First-principles data

r2SCAN gives Li3NbSeTe3 (R3m, rhombohedral) (remark: without LO-TO splitting) a top optical phonon of 384 cm-1.
MACE-MPA-0 (machine-learned potential) gives Y2HfTiZn12 (P-6m2) (remark: without LO-TO splitting) a top optical phonon of 187 cm-1.
PET-OMat-S (machine-learned potential) predicts that AlHgSSb (R3m, rhombohedral) (remark: without LO-TO splitting) has a top optical phonon of 409 cm-1.
PBEsol gives Ca2I2MgO2 (C2/m, monoclinic) (remark: without LO-TO splitting) a top optical phonon of 617 cm-1.
r2SCAN gives Pd4Ni4Si3Ge (I4mm) (remark: without LO-TO splitting) a top optical phonon of 421 cm-1.
PET-MAD-S 1.6+D3(BJ) (machine-learned potential) gives BaF10P2Sr (Imm2, orthorhombic) (remark: without LO-TO splitting) a top optical phonon of 848 cm-1.
PBEsol predicts that Fe14AlSi (Cmmm) (remark: without LO-TO splitting) has a top optical phonon of 420 cm-1.
PBEsol gives Hf4Ru3Zn (P4/mmm, tetragonal) (remark: without LO-TO splitting) a top optical phonon of 206 cm-1.
LDA predicts that Ge2Os2Sc (I4/mmm, tetragonal) (remark: without LO-TO splitting) has a top optical phonon of 319 cm-1.
MACE-MPA-0+D3(BJ) (machine-learned potential) gives BrI3In2La2O4 (I4mm, tetragonal) (remark: without LO-TO splitting) a top optical phonon of 536 cm-1.
PBEsol predicts that AgCuS (copper silver sulfide) (Cmcm, orthorhombic) (biaxially strained by -2% in the (001) plane) (remark: without LO-TO splitting) has a top optical phonon of 330 cm-1.
PBEsol gives Au2GaRuSc4 (R-3m, rhombohedral) (remark: without LO-TO splitting) a top optical phonon of 243 cm-1.
MACE-MPA-0 (machine-learned potential) gives AsBa2BiHg (Cmc21, orthorhombic) (remark: without LO-TO splitting) a top optical phonon of 139 cm-1.
rev-vdW-DF2 gives Bi2S2Se (R-3m, rhombohedral) (remark: without LO-TO splitting) a top optical phonon of 248 cm-1.
MACE-MPA-0 (machine-learned potential) gives Cu5S4Te (I-4, tetragonal) (remark: without LO-TO splitting) a top optical phonon of 299 cm-1.
PET-MAD-S 1.6 (machine-learned potential) gives Bi2Se6Sn3 (P-31m, trigonal) (remark: without LO-TO splitting) a top optical phonon of 158 cm-1.